First-principles data

DFT-LDA run on Lu2YAlO6 (space group #148) finished: calculated lowest direct band-gap energy E_dir = 4.037 eV
DFT (PBEsol) run on LaTiC (space group #59) finished: E_f = -0.44 eV atom⁻¹
SCAN+rVV10 run on A-lanthanum oxide finished: calculated lowest direct band-gap energy E_dir = 4.317 eV; vs observed: La2O3 (C-form, Ia-3): optical gap = 5.6 eV (film, onset of strong absorption, UV absorption edge)
EAM (force field) run on PtAg3 (space group #194) finished: Voigt–Reuss–Hill shear modulus = 42.04 GPa, isotropic Young's modulus in the Voigt–Reuss–Hill (VRH) scheme = 114.4 GPa, stiffness matrix element C11 = 203.8 GPa, stiffness matrix element C12 = 117.4 GPa, stiffness matrix element C13 = 88.10 GPa, stiffness matrix element C33 = 232.9 GPa
r2SCAN meta-GGA run on bismuth oxytelluride (space group #139) finished: Voigt–Reuss–Hill shear modulus = 35.42 GPa, isotropic Young's modulus in the Voigt–Reuss–Hill (VRH) scheme = 92.58 GPa, stiffness matrix element C11 = 152.5 GPa, stiffness matrix element C12 = 68.27 GPa, stiffness matrix element C13 = 46.69 GPa, stiffness matrix element C33 = 108.5 GPa
r²SCANh+SOC run on orthorhombic cesium lead bromide, ε_[100] = +2.4%, uniaxial finished: calculated lowest direct band-gap energy E_dir = 3.412 eV
r2SCAN meta-GGA run on PtAu5 (space group #12), under 4 GPa pressure (remark: without LO-TO splitting) finished: maximum zone-center phonon frequency (no LO-TO splitting) = 165 cm^-1
vdW-DF2 run on Ba2ScAsS3O3 (space group #42) finished: E_f = -2.04 eV atom⁻¹
DFT-LDA run on ZnAl4Si (space group #141) finished: calculated electronic band gap = 0.00 eV
HSE06 hybrid DFT run on cesium lead chloride (space group #140), same cell size and shape as CsPbBr3 finished: calculated electronic band gap = 3.31 eV
mBEEF run on Pt2CdB (space group P-3m1) (remark: doubtful: it relaxed to a cell whose proportions differ from the given one's by over 8%) finished: cell volume per atom = 14.7 A^3/atom
mBEEF run on AlIrF6 (space group #148) finished: E_f = -2.55 eV atom⁻¹
DFT (PBEsol) run on NbTi3Sb2P2 (space group P3m1) finished: cell volume per atom = 17.7 A^3/atom
DFT (PBEsol) run on ScGe2NbO6 (space group #38) finished: CBM effective mass = 0.98 m_0
r2SCAN meta-GGA run on Hf2PdPt3 (space group #99) finished: (ρλ)_c = 16.08 10⁻¹⁶ Ω m²
r²SCAN50+SOC run on Ge4SSe3 (space group R-3m) finished: cell volume per atom = 21.5 A^3/atom
r2SCAN meta-GGA run on Sr2CoZnO2Se2 (space group #156) (remark: not the ground state) finished: E_f = -1.88 eV atom⁻¹
vdW-DF-C09 run on SrCa3O4 (space group #221) finished: calculated lowest direct band-gap energy E_dir = 3.260 eV
DFT (PBEsol) run on RbCd4P2As (space group #166), biaxially strained by +0.5% in the (0001) plane finished: strain energy Es = 0.423 meV/atom, average in-plane normal stress (+ tensile, − compressive) = 0.533 GPa
r2SCAN meta-GGA run on RbK2LaBr6 (space group #146), biaxially strained by +1% in the (0001) plane finished: strain perpendicular to the (0001) plane = -1.399 %
HSE06 hybrid DFT run on platinum dioxide (space group #205) finished: cell volume per atom = 9.7 A^3/atom
WC run on La2InSi (space group #123) finished: calculated electronic band gap = 0.00 eV
DFT (PBEsol) run on tetragonal hafnium oxide (remark: without LO-TO splitting) finished: maximum zone-center phonon frequency (no LO-TO splitting) = 663 cm^-1; vs observed: HfO2 (monoclinic, P21/c): highest zone-centre phonon = 774 cm⁻¹ (highest Raman-active mode, Raman spectroscopy)
SCAN+rVV10 run on K2BaTa2O7 (space group I4/mmm) finished: CBM effective mass = 0.45 m_0